PBEsol (partly with r2SCAN force constants) + T-matrix and Boltzmann transport run on cubic diamond (carbon), substitutional Ba impurity, uncharged (remark: the same calculation in r2SCAN missed its lab check; from a small supercell, whose images affect the defect strongly) finished: defect concentration for a 10% reduction in lattice thermal conductivity at room temperature = 8.7e+17 cm^-3, defect concentration for a 50% reduction in lattice thermal conductivity at room temperature = 1.3e+19 cm^-3
transition-state theory on optB88-vdW//r2SCAN+rVV10 run on amorphous SiO2 surface bearing 4.1 OH groups per nm², bis(cyclopentadienyl)dihydridomolybdenum adsorbed on a full inhibitor layer of bis(dimethylamino)dimethylsilane (bound by SiMe2(NMe2)2 + H* → SiC4H12N* + C2H7N; 2.1 per nm²), less one molecule per cell,, in-plane cell area 1.45 nm², pressure of the gas 10 Pa (remark: not checked against measurements; one patch of a glass that a learned potential made; the reference layer relaxed to a lower form; the slab has a lower form; with estimated vibrations) finished: log10(equilibrium coverage) of the molecularly adsorbed species at 250 °C, as a fraction of sites and with reactions neglected = -4.1
ωB97M-V//ωB97X-D3(BJ) run on the gas-phase dissociation Ir(allyl)2⁻ → Ir(allyl)⁻ + allyl (remark: not checked against measurements) finished: dissociation energy at 0 K = 4.33 eV
scalar-relativistic PBE0 run on an isolated pair of neutral K and Sc atoms, lowest electronic state found, head-on collision, by centre-of-mass energy (remark: not checked against measurements) finished: closest-approach distance at 1000 eV = 0.4766 angstrom, closest-approach distance at 3000 eV = 0.3117 angstrom
rev-vdW-DF2 run on bare Ru(0001), ordered monolayer of the carboxylic acid C7H6O2 (R-COOH → RCOO* + ½ H2, R = phenyl), 4.54 molecules per nm², 2 per cell (remark: this kind of calculation missed its lab check; such changes were mostly too negative) finished: work function shift ΔΦ on coating = -1.83 eV
r2SCAN run on amorphous 3:1:2 indium-gallium-zinc oxide, O atom (of a hydroxyl; neighbours Ga at 1.92 Å (which has 5 O), Zn at 2.07 Å (4 O), In at 2.52 Å (5 O); H at 0.992 Å; 0.99 Å from the defect) at interstitial H (charge +1; as a hydroxyl; nearest metals Zn at 2.3 Å, Ga at 2.4 Å, Zn at 2.7 Å, In at 2.8 Å and Ga at 2.9 Å) (remark: not checked against measurements; a learned potential made the glass; without the cell's charged background, about 0.2 eV higher per unit of positive charge; with the core hole its sign may differ) finished: O 1s XPS binding energy shift (initial-state approximation) referenced to the mean of all O sites in the defect-free film = 0.74 eV, ΔEB(O 1s, initial state) with respect to the same site in the defect-free cell = 1.11 eV
optB88-vdW//rev-vdW-DF2 run on C2H6* dissociation to C2H5* + H* on the CoSi2(110) surface exposing both Co and Si (remark: the same calculation in rev-vdW-DF2 missed its lab check) finished: transition-state energy relative to the adsorbed reactant = 1.00 eV, saddle-point energy with respect to the gaseous reactant = 0.69 eV
r2SCAN run on aluminum arsenide in F-43m, cubic, Zr substituting for Al at an intrinsic stacking fault (ISF) on (111), q = +1 (remark: not checked against measurements) finished: dopant segregation energy at the site closest to the fault plane, taken from the side of the polar fault with the lower dopant energy, negative values meaning segregation is favored = -0.080 eV
ωB97X-D3(BJ) run on gaseous HfCp(OH)⁻, doublet, anion of: (cyclopentadienyl)(hydroxo)hafnium finished: net atomic charge of hafnium in the Hirshfeld scheme = -0.12 e, Hirshfeld charge of the cyclopentadienyl ligand = -0.56 e, sum of Hirshfeld atomic charges over the OH ligand = -0.32 e, Hirshfeld spin density on Hf = 0.79, total Hirshfeld spin population of the C5H5 fragment = 0.22, sum of Hirshfeld spin populations on O and H of the hydroxo ligand = 0.00
ωB97X-D3(BJ) run on gaseous GaF(OH)2, name: fluorodihydroxogallium finished: zero point energy (ZPE) = 0.803 eV, lowest normal-mode frequency (harmonic) = 172 1/cm, highest vibrational frequency in the harmonic approximation = 3900 1/cm
HSE06 ΔSCF on r2SCAN geometries run on c-silicon, Sb–C defect pair (Sb_Si–C_i), charge +1, atom: Sb with 4 Si at 2.57 to 2.69 Å, part of the defect (remark: such values missed their lab check, which had only other elements; one k-point can split like atoms by about 0.3 eV) finished: Sb 3d core-level binding energy shift relative to substitutional Sb on the Si site in charge state +1 = -0.05 eV
RPBE run on copper in Fm-3m, cubic, migration of the C interstitial, path: the lowest for long-range travel (remark: the same calculation in PBEsol missed its lab check) finished: ΔVm (> 0 if the migration barrier rises under compression) = 2.2 Å^3, biaxial strain sensitivity of the activation energy for migration, (111) plane, tension positive, signed minimum over orientations = -103 meV/%, strain derivative of the migration barrier for biaxial strain in the (111) plane (tensile positive), maximum over orientations = 59 meV/%, minimum strain derivative of the migration barrier over orientations, uniaxial stress along [100] (tensile strain positive) = -34 meV/%, highest change in migration barrier per unit tensile strain over all orientations, uniaxial stress along [100] = 58 meV/%
PBEsol (partly with r2SCAN force constants) + T-matrix and Boltzmann transport run on zincblende Ge0.5Si0.5, Si-site Al, ordered structure, -1 charge state, electron-phonon scattering neglected (remark: the same calculation in r2SCAN missed its lab check on dopants that give free carriers; the change in the bonds probably reaches beyond the atoms calculated; the real, disordered material conducts heat much less well) finished: lattice thermal conductivity at room temperature for a defect concentration of 1 × 10¹⁷ cm⁻³ = 109 W m-1 K-1, lattice thermal conductivity κL (300 K, 1e18 defects/cm³) = 108 W m-1 K-1, lattice thermal conductivity at room temperature for a defect concentration of 1 × 10¹⁹ cm⁻³ = 104 W m-1 K-1, phononic thermal conductivity at room temperature with 1 × 10²⁰ defects per cubic centimeter = 81.5 W m-1 K-1, lattice part of the thermal conductivity at room temperature with 1 × 10²¹ defects per cm³ = 41.6 W m-1 K-1
LDA run on polar orthorhombic (Pca21) Hf0.5Zr0.5O2 with S on 3.12% of the anion sites, cell and ions relaxed to zero stress, single Hf16Zr16O62S2 SQS cell, single-domain state, 1 along the long axis, 3 along P measured from the fluorite phase (remark: not checked against measurements) finished: piezoelectric tensor component e33 = -1.66 C/m², piezoelectric tensor component e31 = -1.08 C/m², piezoelectric tensor component e32 = -1.50 C/m², piezoelectric tensor component e15 = -0.16 C/m², piezoelectric tensor component e24 = 0.72 C/m²
DD-PBE0 run on amorphous indium gallium zinc oxide (In:Ga:Zn = 3:2:1 in atomic ratio) with interstitial hydrogen (remark: a learned potential made the glass; leaves out levels buried in the valence band) finished: σ of the occupied KS level of H over sites, charge -1 = 0.19 eV
optB88-vdW//r2SCAN+rVV10 run on amorphous Al2O3 surface bearing 7.2 OH groups per nm², reaction O-H* + MoCl5 → O-MoCl4* + HCl at a full inhibitor layer of pivalic acid (bound by tBuCOOH + OH* → C5H9O2* + H2O; 3.6 per nm²), less one molecule per cell,, 1.11 nm² surface unit cell (remark: not checked against measurements; from a constrained structure, not a true saddle; one patch of a glass that a learned potential made; the slab has a lower form; the true top may be higher) finished: ETS − E(separated reactants) = 0.11 eV, activation barrier from the adsorbed state = 1.13 eV, transition-state energy difference between the inhibited and uninhibited surfaces (inhibited − uninhibited, each at its best site) = 1.34 eV